Relaxed structures from a DFT study of P on C's site at the perfect screw dislocation in SiC (F-43m)

They can include metastable forms and reference structures, such as a clean host or a free molecule. Learned potentials proposed many of the starting structures, and made any amorphous part.

The defect in the dipole's cell (C287PSi288, charge -1), relaxed in r2SCAN:
576
Lattice="16.3671 -15.1168 1.5399 15.8743 15.1168 -1.5401 0 0 12.3218" pbc="T T T"
Si 23.152 7.876 -0.744
C 10.645 7.183 -0.566
C 21.358 7.281 -0.588
Si 10.646 5.301 -0.519
Si 12.428 7.827 -0.463
Si 19.551 10.427 -0.459
C 14.235 4.706 -0.386
C 19.58 4.76 -0.442
Si 16.01 5.357 -0.382
C 16.002 7.242 -0.413
Si 17.78 7.891 -0.442
C 12.426 9.711 -0.432
C 17.773 9.778 -0.399
Si 14.199 10.362 -0.364
Si 14.261 2.821 -0.278
C 14.18 12.247 -0.25
Si 15.941 12.908 -0.22
C 10.921 -0.392 0.047
Si 31.354 0.306 0.025
C 15.887 14.794 -0.021
Si 4.423 0.368 0.07
Si 23.071 0.436 0.068
C 19.768 -2.812 0.304
Si 10.876 -2.28 0.297
C 4.374 2.249 0.3
Si 27.697 2.788 0.334
Si 21.54 -2.164 0.365
C 25.913 2.121 0.426
C 9.128 -2.988 0.526
Si 6.147 2.867 0.504
Si 9.094 -4.815 0.604
C 6.144 4.754 0.583
C 23.405 -5.348 0.666
Si 24.063 5.353 0.701
C 24.064 7.238 0.743
C 7.284 -5.359 0.844
Si 7.939 5.338 0.814
C 7.945 7.226 0.769
Si 25.199 -4.767 0.925
C 22.259 4.791 0.922
Si 9.743 7.82 0.931
C 25.183 -2.851 1.015
Si 22.255 2.935 1.003
Si 20.461 7.912 0.987
C 20.461 9.801 1.036
Si 5.421 -2.136 1.146
C 8.269 -0.461 1.121
C 9.804 2.143 1.072
C 11.554 4.68 1.064
Si 13.332 5.325 1.129
Si 18.682 5.385 1.106
C 13.326 7.21 1.092
C 18.68 7.271 1.081
Si 15.102 7.859 1.128
Si 11.527 10.336 1.095
C 3.651 -2.8 1.204
Si 26.97 -2.263 1.225
C 20.492 2.25 1.206
Si 11.575 2.794 1.174
C 16.908 4.736 1.167
C 15.096 9.744 1.166
Si 16.868 10.396 1.168
C 15.161 2.193 1.299
Si 16.926 2.851 1.273
C 16.842 12.281 1.284
Si 20.477 0.358 1.443
C 26.875 -0.383 1.485
C 18.744 -0.293 1.525
Si 9.946 0.266 1.461
Si 15.219 0.307 1.504
C 13.469 -0.352 1.552
C 5.318 -0.256 1.578
Si 1.756 0.338 1.553
Si 28.673 0.278 1.559
Si 13.517 -2.236 1.746
C 15.415 -12.922 1.755
Si 17.18 -12.267 1.776
C 17.081 -2.835 1.763
Si 18.844 -2.177 1.777
C 28.605 2.162 1.819
Si 3.476 2.874 1.843
C 17.156 -10.379 1.882
Si 13.578 -9.792 1.922
Si 18.932 -9.734 1.942
Si 15.347 -7.257 1.921
C 15.335 -5.371 1.883
Si 17.11 -4.72 1.879
C 11.754 -2.888 1.852
C 11.794 -10.437 1.988
C 13.567 -7.904 1.958
C 18.927 -7.847 1.967
C 20.706 -5.319 2.011
Si 11.764 -4.771 1.96
C 22.506 -2.793 2.045
Si 8.18 -2.248 2.011
Si 9.984 -7.282 2.126
Si 20.71 -7.208 2.062
C 9.985 -5.404 2.125
Si 22.499 -4.697 2.143
Si 6.997 0.444 2.107
C 7.053 2.308 2.097
Si 24.978 2.815 2.112
C 24.979 4.702 2.17
Si 23.154 7.885 2.336
Si 6.377 -4.693 2.446
C 8.86 4.695 2.427
C 26.116 -5.42 2.475
C 6.386 -2.792 2.541
Si 23.098 0.46 2.512
C 23.17 2.325 2.507
Si 8.86 2.803 2.493
Si 21.357 5.403 2.501
C 10.643 7.196 2.513
C 21.361 7.283 2.493
Si 24.304 -2.256 2.587
C 19.58 4.763 2.637
Si 10.649 5.31 2.56
Si 12.427 7.831 2.616
Si 17.778 7.889 2.639
C 12.42 9.716 2.648
Si 19.549 10.422 2.621
C 27.886 -2.897 2.745
Si 19.589 2.88 2.742
C 14.231 4.701 2.695
Si 16.007 5.354 2.699
C 16 7.239 2.668
C 17.771 9.775 2.681
Si 14.196 10.364 2.716
Si 2.731 -2.177 2.808
Si 29.649 -2.242 2.846
C 12.478 2.158 2.777
C 17.825 2.226 2.832
Si 14.252 2.814 2.803
C 14.173 12.25 2.83
Si 15.937 12.908 2.861
C 29.604 -0.355 3.043
C 21.422 -0.257 3.013
Si 12.53 0.278 3.042
Si 17.861 0.34 3.031
C 10.728 -0.376 3.132
C 2.634 -0.293 3.06
C 16.119 -0.322 3.07
Si 26.074 0.268 3.142
Si 31.354 0.305 3.086
Si 4.367 0.359 3.143
C 15.876 14.795 3.06
C 18.078 -12.891 3.295
Si 14.505 -12.3 3.329
C 14.418 -2.866 3.302
Si 16.178 -2.207 3.268
C 14.478 -10.411 3.438
Si 16.255 -9.762 3.431
C 18.015 -5.339 3.447
Si 14.438 -4.751 3.415
C 19.767 -2.801 3.383
Si 10.833 -2.251 3.376
Si 21.537 -2.14 3.44
C 4.372 2.25 3.381
Si 27.701 2.798 3.422
C 19.829 -10.358 3.49
C 16.246 -7.874 3.463
Si 12.669 -7.282 3.516
Si 18.025 -7.227 3.49
C 12.666 -5.399 3.486
Si 19.796 -4.694 3.506
C 24.389 -0.457 3.471
C 25.926 2.148 3.526
Si 10.894 -9.802 3.575
Si 21.609 -9.728 3.628
C 10.889 -7.921 3.621
C 21.609 -7.846 3.635
C 9.045 -2.818 3.602
Si 6.137 2.922 3.595
C 23.408 -5.365 3.744
Si 9.064 -4.74 3.682
C 6.139 4.781 3.67
Si 23.403 -7.251 3.794
Si 24.056 5.349 3.779
C 24.061 7.236 3.819
C 7.279 -5.342 3.925
Si 7.942 5.342 3.896
C 7.946 7.227 3.85
Si 25.222 -4.825 3.988
C 22.257 4.771 4.008
Si 9.742 7.819 4.022
C 25.253 -2.993 4.067
Si 22.256 2.891 4.08
C 11.547 4.671 4.144
Si 20.456 7.913 4.066
C 20.453 9.795 4.117
Si 5.423 -2.157 4.225
C 9.784 2.116 4.175
C 16.906 4.736 4.247
Si 13.329 5.321 4.21
Si 18.678 5.386 4.185
C 13.324 7.208 4.172
C 18.677 7.27 4.161
Si 15.102 7.859 4.208
C 15.096 9.744 4.246
Si 11.526 10.333 4.184
Si 16.87 10.397 4.247
C 3.651 -2.809 4.283
Si 27.007 -2.286 4.297
C 20.487 2.254 4.284
Si 11.565 2.779 4.262
C 15.159 2.193 4.376
Si 16.922 2.851 4.35
C 16.845 12.284 4.362
Si 20.516 0.371 4.506
C 13.464 -0.355 4.599
C 27.046 -0.397 4.551
C 5.26 -0.29 4.635
C 18.763 -0.287 4.599
Si 1.755 0.337 4.643
Si 15.211 0.305 4.564
Si 28.745 0.275 4.631
Si 6.979 0.417 4.623
Si 9.899 0.24 4.719
C 15.412 -12.924 4.832
C 17.081 -2.833 4.846
Si 13.511 -2.24 4.813
Si 17.178 -12.27 4.854
C 11.749 -2.895 4.909
Si 18.844 -2.171 4.856
C 28.62 2.161 4.898
Si 3.474 2.873 4.926
C 17.155 -10.382 4.962
Si 13.578 -9.789 5.004
Si 18.93 -9.738 5.022
C 13.568 -7.902 5.041
C 18.923 -7.852 5.046
Si 15.346 -7.256 5.003
C 15.335 -5.37 4.965
Si 11.761 -4.776 5.028
Si 17.11 -4.72 4.961
C 11.798 -10.43 5.073
Si 20.706 -7.219 5.141
C 20.698 -5.332 5.089
C 22.485 -2.828 5.099
Si 9.982 -7.285 5.187
C 9.981 -5.406 5.173
Si 22.486 -4.718 5.211
C 24.382 -0.468 5.16
C 7.043 2.24 5.155
Si 24.959 2.808 5.179
Si 8.173 -2.3 5.269
C 24.967 4.699 5.25
Si 23.151 7.878 5.416
Si 6.366 -4.706 5.535
Si 24.291 -2.308 5.475
C 8.851 4.688 5.506
C 26.113 -5.422 5.572
C 6.367 -2.819 5.644
C 8.262 -0.47 5.608
C 23.152 2.26 5.583
Si 8.841 2.796 5.572
Si 10.646 5.302 5.641
Si 21.351 5.414 5.568
C 10.644 7.185 5.593
C 21.356 7.287 5.569
C 19.576 4.764 5.716
C 16.002 7.242 5.749
Si 12.427 7.827 5.697
Si 17.78 7.891 5.72
C 12.424 9.71 5.728
Si 19.551 10.427 5.703
C 27.881 -2.901 5.842
Si 19.581 2.881 5.815
C 14.235 4.706 5.776
Si 16.01 5.357 5.78
C 17.772 9.778 5.763
Si 14.198 10.361 5.796
Si 2.736 -2.171 5.888
Si 29.647 -2.246 5.934
C 12.497 2.162 5.859
C 17.818 2.226 5.91
Si 14.261 2.82 5.884
C 14.179 12.247 5.909
Si 15.941 12.907 5.94
Si 26.033 0.246 6.03
C 29.611 -0.359 6.141
C 2.664 -0.287 6.144
C 16.097 -0.322 6.144
C 21.354 -0.3 6.094
Si 12.615 0.278 6.12
Si 17.846 0.34 6.094
Si 23.059 0.44 6.069
C 15.885 14.794 6.137
C 10.921 -0.392 6.208
Si 31.356 0.304 6.177
Si 4.423 0.368 6.231
Si 16.17 -2.207 6.346
C 18.076 -12.892 6.376
Si 14.51 -12.297 6.409
C 14.407 -2.863 6.381
C 14.481 -10.41 6.518
Si 16.256 -9.762 6.512
C 16.245 -7.876 6.543
C 18.012 -5.344 6.527
Si 14.433 -4.749 6.495
C 19.761 -2.816 6.463
Si 10.876 -2.28 6.457
Si 21.529 -2.172 6.509
C 4.374 2.248 6.461
Si 27.689 2.783 6.489
C 19.828 -10.358 6.571
Si 12.664 -7.279 6.597
Si 18.023 -7.231 6.57
C 12.657 -5.394 6.567
Si 19.789 -4.707 6.585
C 25.9 2.12 6.58
Si 10.886 -9.799 6.655
Si 21.608 -9.724 6.718
C 10.88 -7.91 6.701
C 21.608 -7.843 6.719
C 9.128 -2.988 6.687
Si 6.148 2.866 6.665
C 6.143 4.752 6.744
C 23.401 -5.358 6.823
Si 9.094 -4.814 6.765
Si 23.404 -7.25 6.875
Si 24.062 5.359 6.857
C 7.944 7.224 6.93
C 24.064 7.241 6.903
C 7.284 -5.358 7.005
Si 7.939 5.336 6.975
Si 25.198 -4.778 7.06
C 25.184 -2.859 7.123
Si 22.238 2.963 7.135
C 22.251 4.81 7.073
Si 9.741 7.821 7.09
Si 20.462 7.912 7.149
C 9.804 2.144 7.233
C 11.553 4.682 7.225
C 18.681 7.271 7.243
C 20.461 9.801 7.198
Si 5.421 -2.136 7.307
C 8.269 -0.46 7.283
Si 11.575 2.795 7.335
C 16.908 4.736 7.329
Si 13.332 5.326 7.291
Si 18.682 5.386 7.267
C 13.325 7.211 7.254
Si 15.102 7.86 7.289
C 15.094 9.744 7.328
Si 11.525 10.337 7.253
Si 16.868 10.396 7.33
C 3.651 -2.8 7.366
Si 26.972 -2.263 7.374
C 20.482 2.254 7.358
Si 16.926 2.851 7.435
C 16.841 12.282 7.445
C 15.162 2.193 7.461
C 26.898 -0.377 7.598
Si 9.946 0.266 7.622
Si 20.431 0.358 7.571
C 13.469 -0.352 7.714
C 5.318 -0.256 7.74
C 18.716 -0.298 7.674
Si 1.756 0.337 7.713
Si 15.218 0.307 7.665
Si 28.698 0.279 7.691
C 15.413 -12.924 7.913
Si 17.179 -12.269 7.936
C 17.076 -2.838 7.923
Si 13.516 -2.236 7.907
Si 18.837 -2.18 7.935
C 17.154 -10.382 8.042
C 15.333 -5.373 8.043
Si 17.107 -4.723 8.04
C 11.754 -2.888 8.013
C 28.607 2.164 7.975
Si 3.476 2.873 8.004
C 11.791 -10.439 8.149
Si 13.576 -9.794 8.082
Si 18.929 -9.739 8.103
C 13.565 -7.906 8.119
C 18.921 -7.853 8.127
Si 15.345 -7.259 8.082
Si 11.764 -4.771 8.12
Si 20.702 -7.221 8.222
C 20.691 -5.337 8.171
C 22.471 -2.841 8.189
Si 8.181 -2.248 8.172
Si 9.984 -7.28 8.285
C 9.985 -5.403 8.285
Si 22.477 -4.734 8.298
Si 6.997 0.444 8.268
C 7.053 2.308 8.259
Si 24.981 2.823 8.254
C 24.979 4.708 8.328
Si 22.938 0.572 8.506
Si 23.155 7.885 8.497
C 26.11 -5.415 8.63
Si 6.377 -4.692 8.608
C 23.15 2.382 8.64
C 8.86 4.696 8.589
C 6.386 -2.791 8.703
Si 24.268 -2.437 8.674
Si 8.86 2.803 8.655
Si 10.648 5.312 8.722
Si 21.359 5.403 8.665
C 10.64 7.201 8.675
C 21.362 7.282 8.656
C 19.582 4.762 8.799
C 16.001 7.239 8.829
Si 12.425 7.834 8.777
Si 17.779 7.889 8.801
C 12.417 9.72 8.808
C 17.771 9.774 8.843
Si 19.549 10.421 8.783
C 27.881 -2.892 8.901
C 12.479 2.159 8.939
Si 19.591 2.88 8.904
C 14.232 4.701 8.856
Si 16.008 5.354 8.861
Si 14.194 10.366 8.877
Si 2.73 -2.177 8.97
Si 29.65 -2.24 9.005
C 17.828 2.225 8.995
Si 14.254 2.814 8.966
C 14.169 12.253 8.991
Si 15.935 12.909 9.023
C 21.372 -0.258 9.134
C 29.604 -0.351 9.198
C 2.632 -0.294 9.221
C 16.119 -0.322 9.233
Si 12.532 0.278 9.204
Si 17.861 0.339 9.194
Si 31.357 0.306 9.245
C 15.872 14.797 9.223
C 10.729 -0.376 9.294
Si 4.366 0.359 9.304
Si 26.275 0.357 9.254
Si 16.179 -2.208 9.43
C 18.078 -12.892 9.455
Si 14.509 -12.298 9.487
C 14.418 -2.866 9.463
C 19.765 -2.803 9.543
Si 10.834 -2.251 9.538
C 4.372 2.25 9.542
C 14.479 -10.41 9.599
Si 16.256 -9.761 9.592
C 16.245 -7.874 9.623
C 12.666 -5.398 9.647
C 18.013 -5.34 9.608
Si 14.438 -4.75 9.576
Si 21.534 -2.148 9.59
Si 27.724 2.829 9.582
C 19.828 -10.359 9.651
Si 10.895 -9.796 9.733
Si 12.67 -7.28 9.677
Si 18.024 -7.229 9.651
Si 19.793 -4.698 9.668
P 24.341 -0.448 9.717
C 25.951 2.186 9.675
Si 21.608 -9.73 9.789
C 10.89 -7.918 9.781
C 21.607 -7.849 9.796
Si 9.064 -4.739 9.842
C 9.046 -2.817 9.763
Si 6.136 2.922 9.756
C 6.139 4.782 9.831
C 23.406 -5.37 9.906
Si 24.059 5.348 9.941
Si 23.403 -7.256 9.956
C 7.946 7.229 10.014
C 24.063 7.235 9.981
C 7.279 -5.342 10.087
Si 7.942 5.343 10.058
Si 25.226 -4.843 10.161
C 25.251 -3.006 10.243
C 22.262 4.768 10.176
Si 9.742 7.82 10.19
Si 20.458 7.91 10.23
C 9.784 2.116 10.336
Si 22.261 2.888 10.258
C 11.547 4.672 10.305
Si 18.681 5.384 10.348
C 13.324 7.209 10.332
C 18.679 7.268 10.323
C 20.454 9.793 10.279
Si 11.525 10.334 10.348
C 3.651 -2.81 10.444
Si 5.423 -2.157 10.386
C 20.494 2.252 10.448
Si 11.565 2.78 10.423
C 16.908 4.735 10.409
Si 13.329 5.322 10.37
Si 15.102 7.859 10.369
C 15.095 9.745 10.406
Si 16.869 10.398 10.408
Si 27.013 -2.287 10.458
C 15.162 2.193 10.538
Si 16.926 2.85 10.514
C 16.844 12.285 10.523
C 27.069 -0.388 10.731
Si 15.216 0.306 10.728
Si 20.526 0.371 10.673
C 13.468 -0.355 10.762
C 5.26 -0.29 10.796
C 18.772 -0.287 10.764
Si 1.753 0.338 10.805
Si 28.77 0.282 10.805
Si 6.979 0.417 10.784
Si 9.9 0.24 10.88
C 15.414 -12.922 10.991
Si 17.18 -12.269 11.015
C 17.085 -2.831 11.007
Si 13.513 -2.239 10.975
Si 18.849 -2.171 11.02
C 17.156 -10.381 11.122
C 15.337 -5.367 11.126
Si 17.112 -4.718 11.123
C 11.75 -2.894 11.07
C 28.627 2.169 11.058
Si 3.475 2.875 11.088
C 11.807 -10.412 11.233
Si 13.586 -9.78 11.165
Si 18.931 -9.737 11.183
C 13.572 -7.896 11.202
C 18.924 -7.851 11.207
Si 15.349 -7.253 11.164
C 20.698 -5.331 11.25
Si 11.762 -4.775 11.189
Si 9.983 -7.284 11.348
Si 20.706 -7.218 11.302
C 9.982 -5.405 11.334
C 22.491 -2.826 11.269
C 7.043 2.24 11.316
Si 22.486 -4.719 11.375
Si 8.173 -2.3 11.43
Si 24.966 2.809 11.355
C 24.971 4.698 11.413
C 24.414 -0.495 11.555
C 26.113 -5.42 11.748
Si 6.367 -4.707 11.696
Si 24.302 -2.358 11.702
Si 8.84 2.796 11.733
C 8.851 4.688 11.668
Si 21.356 5.405 11.737
C 6.367 -2.82 11.805
C 8.262 -0.471 11.769
C 23.168 2.234 11.761
C 27.879 -2.897 12.006
Si 2.735 -2.171 12.049
C 12.498 2.162 12.019
Si 19.59 2.877 11.984
Si 29.645 -2.243 12.099
C 17.825 2.225 12.075
Si 26.072 0.254 12.247
C 29.607 -0.355 12.32
C 2.663 -0.287 12.306
C 16.108 -0.321 12.31
C 21.376 -0.296 12.268
Si 12.615 0.278 12.281
Si 17.862 0.339 12.265
C 18.076 -12.891 12.537
C 14.409 -2.861 12.543
Si 16.174 -2.206 12.508
Si 14.518 -12.291 12.571
C 14.485 -10.405 12.679
C 19.829 -10.356 12.733
Si 16.259 -9.759 12.673
C 16.249 -7.873 12.704
Si 18.026 -7.228 12.732
C 12.658 -5.392 12.728
C 18.016 -5.341 12.689
Si 14.434 -4.747 12.656
Si 19.795 -4.7 12.749
Si 10.89 -9.795 12.818
Si 12.666 -7.277 12.759
Si 21.609 -9.72 12.879
C 10.881 -7.907 12.863
C 21.61 -7.838 12.881
Si 23.405 -7.243 13.039
